Simulation summary

formula  functional  shear modulus (Hill average) [GPa]  Young's modulus (Hill average) [GPa]  elastic constant C11 [GPa]  elastic constant C12 [GPa]  elastic constant C44 [GPa]  Poisson's ratio (Hill average)  measured
rock-salt lithium chloride  PBE  20.40  50.44  51.99  21.80  24.95  0.236  shear modulus = 20.04 GPa (rock salt, 300 K, Hill average of single-crystal constants, ultrasonic pulse), Young's modulus = 47.97 GPa (NaCl structure, polycrystal, 298 K, Voigt-Reuss-Hill average of single-crystal constants, from single-crystal elastic constants), C11 = 49.27 GPa (B1, single crystal, 298 K, adiabatic), C12 = 22.8 GPa (rock-salt, single crystal, 298 K), C44 = 24.6 GPa (NaCl structure, single crystal, 298 K, adiabatic, ultrasonic), Poisson's ratio = 0.217 (rock salt, 300 K, Hill average of measured single-crystal constants, ultrasonic pulse)